First-principles data

Q: What does r2SCAN+rVV10 give for the etch step (*Si)SnF3 + F2(g) → *SiF + SnF4(g) (F2 breaking the last Sn-Si back bond; once the site has reacted with 2 F2; Sn in place of the reacting Si atom) on dimerized Si(100)-(2×1) with one terminal Si-F bond per dimer atom (1.18 nm² cell) (remark: may include the relief of strain in an etched pit)?
A: The zero-point correction to the reaction energy (from the separated reactants to the separated products) is 0.04 eV.

Q: What does LC-ωPBE-D3(BJ)/SMD//B3LYP-D4 give for H₂PO₄⁻-mediated Hf–O bond scission in the HfO₂ model cluster Hf(OH)₃-OHf(OH)₃ in water (3 further explicit waters, etchant at 1 mol/L, a path on which the metal first binds the new group) (remark: this method missed its lab check; the metal has fewer neighbors than in many solids, so may react far more easily than its film; the metal may hold too few waters; ωB97M-V's barriers on metals are below measured ones; forms with a further bridge, which can be much lower, were left out)?
A: The Gibbs energy barrier at 25 °C (largest rise from the reactants or any minimum reached first) is 70.8 kJ/mol and the log10 of the Eyring rate per bond in s⁻¹ (25 °C, 1 mol/L of etchant) is 0.4.

Task: estimate the r2SCAN + Boltzmann transport with a constant mean free path result for orthorhombic CaRhIn (Pnma) (r2SCAN structure, axes b < a < c) (remark: not checked against measurements).
Answer: transverse orbital magnetoresistance Δρ/ρ (averaged over three axes, with field times mean free path at 100 T nm) 3.1 %, transverse orbital magnetoresistance Δρ/ρ (averaged over three axes, with field times mean free path at 1000 T nm) 56 %, longitudinal orbital magnetoresistance Δρ/ρ (averaged over three axes, with field times mean free path at 100 T nm) 1.7 % and longitudinal orbital magnetoresistance Δρ/ρ (averaged over three axes, with field times mean free path at 1000 T nm) 27 %

Task: estimate the r2SCAN+rVV10 result for an O vacancy near the interface of an amorphous HfO₂ layer on a MoS₂ monolayer (1.1 Å into the amorphous HfO2 from interface 1, total charge +1, reaction: H in the O vacancy → the vacancy + H on a nearby anion) (remark: one path at one site in one model; may include a change elsewhere in the stack; the end is hardly a minimum; not checked against measurements).
Answer: reverse barrier 0.01 eV and reaction energy (final less initial state) 0.93 eV

Task: estimate the LDA result for the 8-formula-unit anatase TiO₂ cell containing 1 Ta_Ti and 1 N_O (lowest arrangement found, stress-free, space group Cm, the ideal anatase cell's axes a ≤ b) (remark: the same calculation in r2SCAN+rVV10 missed its lab check).
Answer: soft-mode frequency along a 247 cm-1, soft-mode frequency along b 238 cm-1, soft-mode frequency along c 328 cm-1, soft-mode share of the ionic permittivity along a 0.58, soft-mode share of the ionic permittivity along b 0.54 and soft-mode share of the ionic permittivity along c 0.43

Q: What does PBE0-D3(BJ)//ωB97X-D3(BJ) give for dissociative electron attachment to gas-phase Mo(CO)(NH₃) producing Mo(NH₃)⁻ and CO (remark: not checked against measurements)?
A: The thermochemical threshold energy at 0 K is 1.22 eV.

Q: What does ωB97M-V//ωB97X-D3(BJ) give for the gas-phase dissociation 1,4-C6H4F2⁺ → C6H4F (SMILES Fc1cc[c]cc1) + F⁺ (parent molecule: 1,4-difluorobenzene) (remark: not checked against measurements)?
A: The dissociation energy at 0 K is 14.00 eV.

Q: What does r2SCAN+rVV10 give for the reaction HfCp(NMe2)3 → C11H22HfN3* + H* (by C-H scission; HfCp(NMe2)3 = (cyclopentadienyl)tris(dimethylamido)hafnium) at a full inhibitor layer of acetic acid (bound by AcOH → C2H3O2* + ½ H2; 7.6 per nm²) on bare (0001) face of ruthenium (1.57 nm² cell) (remark: not checked against measurements; from a constrained structure, not a true saddle; the inhibitors move aside, over an unknown barrier)?
A: The transition-state energy (relative to the separated reactants) is 3.81 eV, the activation barrier (from the adsorbed state) is 4.40 eV and the shift of the transition-state energy by the inhibitor (inhibited less uninhibited surface, each at its best site) is 6.86 eV.

Q: What does HSE06 give for a Ti_Al center in monoclinic YAl₃N₄ (Cm) (an ordered alloy, on the 2a site with 4 N neighbours at a mean 1.95 Å) (remark: less sure for a partly filled d or f shell; the host's gap may be too narrow; this method missed its lab check)?
A: The transition level above valence band (+1/0) is 2.96 eV and the transition level below conduction band (+1/0) is 0.78 eV.

Q: What does r2SCAN + T-matrix and Boltzmann transport give for Cu on Ga's site in beta-Ga2O3 (C2/m) (octahedral Ga site, neutral, 2 unpaired electrons, averaged over directions) (remark: this method missed its lab check; leaves out scattering by the defect's spin or reorientation)?
A: The lattice thermal conductivity at 300 K (1e17 defects/cm³) is 18.7 W/(m K), the lattice thermal conductivity at 300 K (1e18 defects/cm³) is 18.7 W/(m K), the lattice thermal conductivity at 300 K (1e19 defects/cm³) is 18.7 W/(m K), the lattice thermal conductivity at 300 K (1e20 defects/cm³) is 18.3 W/(m K) and the lattice thermal conductivity at 300 K (1e21 defects/cm³) is 15.5 W/(m K).

Task: estimate the ωB97M-V//ωB97X-D3(BJ) result for the gas-phase dissociative electron attachment e⁻ + SiH3(CH2tBu) → SiH3⁻ + CH2tBu (remark: not checked against measurements).
Answer: thermochemical threshold energy at 0 K 2.23 eV

Q: What does r2SCAN + T-matrix and Boltzmann transport give for a Sb_Ga center in rhombohedral indium gallium zinc oxide (R3m) (ordered model, charge +2, no free-carrier scattering, 1e20 defects/cm³, averaged over directions) (remark: this method missed its lab check on dopants that give free carriers; the defect's scattering is probably a little low; the real, disordered material conducts heat much less well; probably a little high, from the phonon mesh)?
A: The reduction of the lattice thermal conductivity at 300 K is 12 % and the added thermal resistivity at 300 K is 5.5 m K/kW.